Simulation summary

* A-site-ordered perovskite SrCu3Sn4O12: r2SCAN+U calculated min. direct gap 2.14 eV